Computed values

- TaRu2Co in P4/mmm: MS2 enthalpy of formation -0.19 eV per atom
- SnWPt2S4Se4 in C2/m: GAM (remark: doubtful: it includes the strain energy of another functional's geometry) enthalpy of formation -0.09 eV per atom
- SrLaAuS3 in Cmcm: DFT (LDA) (remark: doubtful: it includes the strain energy of another functional's geometry) enthalpy of formation -1.71 eV per atom
- SrAgZn₂Si₂ in P-3m1, no. 164: DFT-HSE06 enthalpy of formation -0.10 eV per atom
- In₅Al₂As₄P₃ in R3m, no. 160: DFT-PBEsol enthalpy of formation -0.26 eV per atom
- Hf₂RhCu₃ in P4mm, no. 99: DFT-r2SCAN enthalpy of formation -0.37 eV per atom
- Ag₃VTe₄ in P-43m, no. 215: DFT (LDA) enthalpy of formation -0.08 eV per atom
- B₄NP₂Sb in P3m1, no. 156: r²SCAN+SOC enthalpy of formation 0.14 eV per atom
- In4SSe3Te2 in R3m: rVV10 enthalpy of formation -0.38 eV per atom
- Ag₂GeTe₃ in Cmc2₁, no. 36: AM05 (remark: doubtful: it includes the strain energy of another functional's geometry) enthalpy of formation -0.04 eV per atom
- SnGe₂Te₆ in C2/c, no. 15: DFT-r2SCAN enthalpy of formation -0.04 eV per atom
- InGa2Al2Sb5 in I-4m2: BLYP+D3(BJ) (remark: doubtful: it includes the strain energy of another functional's geometry) enthalpy of formation -0.15 eV per atom